At the DFT-HSE06 level, the (1 0 0) face of orthorhombic PdSeS (Pca2_1) (5.8 Å thick layer) shows an ionization potential of 6.0 eV.

At the DFT-HSE06 level, a sheet of Sb2Te3 shows an ionization potential of 5.3 eV.

At the DFT (LDA) level, the (100) surface of Au4O3S3 (C2) (12.9 Å film) shows an ionization potential of 6.1 eV.

According to HSEsol, a sheet of Bi2As2Se3Te3 (remark: doubtful) has an ionization potential of 6.2 eV.